We ran HSE on cubic AgRhPdZn (No. 216) and found that its ΔE_f is -0.18 eV/atom. When orthorhombic Cu₄TiTe₂S₂ (No. 42) is calculated with HSE, the ΔE_f is -0.57 eV/atom. When monoclinic La₂AgZn₃ (No. 8) is calculated with GGA-PBEsol, the ΔE_f is -0.33 eV/atom. When tetragonal Cu₂ZnZrSe₄ (No. 121) is calculated with MACE-MPA-0 (machine-learned potential), the ΔE_f is -0.60 eV/atom. We ran rev-vdW-DF2 on orthorhombic ZrTa₂NbB₄ (No. 25) (remark: doubtful: it includes the strain energy of another functional's geometry) and found that its ΔE_f is -0.81 eV/atom. We ran GGA-PBEsol on trigonal MgCd₃Hg₂Te₆ (No. 156) and found that its ΔE_f is -0.37 eV/atom. When La2AgAl7 (P-4m2) is calculated with PET-MAD-S 1.6 (machine-learned potential), the ΔE_f is -0.44 eV/atom. We ran LDA on tetragonal HgRh₂NiC (No. 123) and found that its ΔE_f is -0.11 eV/atom. We ran LDA on cubic AgIBr₆ (No. 225) and found that its ΔE_f is -0.33 eV/atom. When RbLa2TlSe4 (P-6m2) is calculated with LDA (remark: doubtful: it includes the strain energy of another functional's geometry), the ΔE_f is -1.57 eV/atom. We ran vdW-DF-cx on rhombohedral NaBrCl₂ (No. 166) and found that its ΔE_f is -1.10 eV/atom. When trigonal HfTiGe₂C₄ (No. 156) is calculated with r²SCAN, the ΔE_f is 0.09 eV/atom. We ran HSE on cubic RbVN₂ (No. 227) and found that its ΔE_f is -0.80 eV/atom. We ran HSE on tetragonal Ti₃NbPdPt (No. 139) and found that its ΔE_f is -0.56 eV/atom. We ran HSE on rhombohedral Zr₂WTa₃ (No. 166) and found that its ΔE_f is 0.01 eV/atom. When orthorhombic MoCuAl (No. 74) is calculated with HSE (remark: doubtful: it includes the strain energy of another functional's geometry), the ΔE_f is -0.14 eV/atom. When tetragonal ZrTi₂AgN (No. 123) is calculated with LDA (remark: doubtful: it includes the strain energy of another functional's geometry), the ΔE_f is -0.96 eV/atom. When CsTlAg2Br3Cl (P1) is calculated with SOGGA (remark: doubtful: it includes the strain energy of another functional's geometry), the ΔE_f is -0.85 eV/atom. When monoclinic Zn₃CdS₂Se₂ (No. 8) is calculated with PET-OMat-S (machine-learned potential), the ΔE_f is -0.71 eV/atom. When tetragonal NiCoGa₂ (No. 123) is calculated with OFR2 (remark: doubtful: it includes the strain energy of another functional's geometry), the ΔE_f is -0.32 eV/atom. When orthorhombic YCoSn₂ (No. 63) is calculated with r²SCAN, the ΔE_f is -0.41 eV/atom. When monoclinic Sr₄As₂ClBr (No. 10) is calculated with LDA (remark: doubtful: it includes the strain energy of another functional's geometry), the ΔE_f is -1.74 eV/atom. We ran MS1 on monoclinic Hg₅ZnS₅Te (No. 8) (remark: doubtful: it includes the strain energy of another functional's geometry) and found that its ΔE_f is -0.17 eV/atom. We ran r2SCAN+SOC on MgSbSe2I (C2/m) and found that its ΔE_f is -0.85 eV/atom.